Computed values

vdW-DF run on Ag12InSn3 in P4/mmm, neutral Ag vacancy (site 2 of 5), 32-atom cell finished: density of electronic states g(E) within roughly 0.4 eV on either side of the Fermi level = 0.342 states/eV per atom
r2SCAN+rVV10 run on orthorhombic calcium metaplumbate(001) surface, 8.5 Å film finished: surface formation energy = 1.27 J/m^2
DFT-r2SCAN run on Co4Ga5Mn(110) surface in P4/mmm, 7.9 Å film finished: magnetic moment per atom = 0.53 μ_B/atom
DFT-PBEsol run on ordered SrPd2Ge1.5Si0.5 in P-4m2, Au substitutional on Pd (site 3 of 3), 1 in 16 finished: substitution energy = 0.48 eV
HSE06+D3(BJ) run on Pt3S5Te in Cm (remark: doubtful) finished: calculated band gap = 0.25 eV
TASK run on ordered PtCoSi0.5Ge0.5 in P4mm, Ni substitutional on Co, 25% Ni (remark: doubtful) finished: net magnetic moment of the simulation cell (spin only) = 0.556 μ_B, maximum site-projected spin moment = 0.259 μ_B
DFT-r2SCAN run on ordered In0.5Ga0.5As0.5Sb0.5 in P-4m2, neutral antisite Ga on the In sublattice, 32-atom cell finished: average outward breathing displacement of the defect's nearest neighbours = -0.132 angstrom, max. displacement of host atoms = 0.144 angstrom
r2SCAN+D3(BJ) run on HS2Sb in P-1, neutral antisite Sb on the S sublattice (next to 1 H), 32-atom cell finished: average outward breathing displacement of the defect's nearest neighbours = 0.284 angstrom, max. displacement of host atoms = 0.346 angstrom
DFT (LDA) run on CoPtW(110) surface in Imm2, 10.9 Å film finished: WF = 5.44 eV
PBEsol+DMFT run on GeRh2SiSr in Cmme, Al substitutional on Si, 1 in 6 finished: maximum long-time d-shell magnetic moment in the paramagnetic phase = 0.034 μ_B, instantaneous d-shell moment (maximum over sites) = 1.134 μ_B
DFT-HSE06 run on Ag3NO3Se in R3c, Br substitutional on O, 1 in 12 finished: calculated energy gap between occupied and unoccupied states = 0.000 eV
DFT-PBEsol run on double perovskite MnNiO6Sc2 (remark: not the ground state) finished: maximum site-projected spin moment = 2.574 μ_B
HISS run on CoNi2RuSi8 in Fmmm, Al substitutional on Ni, 1 in 4 finished: density of electronic states g(E) within roughly 0.4 eV on either side of the Fermi level = 0.153 states/eV per atom
DFT-r2SCAN run on Ag4Cu3 in R-3m, neutral Ag vacancy (next to 9 Ag and 3 Cu), 28-atom cell, Ag-rich finished: E_f = 0.74 eV
r2SCAN+D3(BJ) run on At4Hf in P-1, Zr substitutional on Hf, 1 in 6 finished: lattice parameter a = 7.297 angstrom, b = 8.221 angstrom, cell length c = 8.223 angstrom, avg. dopant–NN distance (6 neighbors) = 2.978 angstrom, change in average atomic volume = 0.035 %
DFT-HSE06 run on RuIrNi2Al4 in R-3m, (11-20) surface, 8.3 Å film finished: calculated band gap = 0.00 eV
r2SCAN+rVV10 run on α-diarsenic tritelluride in C2/m finished: lattice parameter a = 14.67 angstrom, b = 4.025 angstrom, cell length c = 10.01 angstrom [measured: a = 14.4 Å (300 K, on the paper's own axes)]
vdW-DF-cx run on Ag2AuS2 in I4/mmm, Se substitutional on S, 1 in 10 (remark: doubtful: it includes the strain energy of another functional's geometry) finished: substitution energy = 0.27 eV
DFT-r2SCAN run on ordered Cs0.5K0.5C in Pnma finished: average volume per atom = 27.2 Å³ per atom
MACE-MPA-0 (machine-learned potential) run on Co2MnPt5 in Fmm2 finished: Debye temperature from elastic wave velocities = 288.0 K
DFT-r2SCAN run on Cu13Pd3 in Amm2, neutral antisite Pd on the Cu sublattice (site 6 of 7), 32-atom cell finished: average outward breathing displacement of the defect's nearest neighbours = 0.039 angstrom, max. displacement of host atoms = 0.069 angstrom
HSE06+D3(BJ) run on ordered W0.25Mo0.75S0.75Se1.25 in Pm finished: calculated maximum gap around the Fermi energy = 1.240 eV, calculated energy gap between occupied and unoccupied states = 1.240 eV
DFT-HSE06 run on La2PoTe in P4/mmm finished: bulk modulus B0 = 56 GPa
DFT-HSE06 run on Ge6InSi4Sn5 in P1, far pair (remark: doubtful: it includes the strain energy of another functional's geometry) finished: pair association energy (negative favors association) = 0.157 eV